Computed values

Ni3S2 (nickel sulfide) (R32, #155), (10-11) slab, 4.1 Å thick by PET-OMat-S (machine-learned potential) -> γ_surf 0.77 J/m²
C6PbSi5(10-10) surface (P31m, #157), 14.4 Å thick by SevenNet-l3i5+D3(BJ) (machine-learned potential) -> γ_surf 2.93 J/m²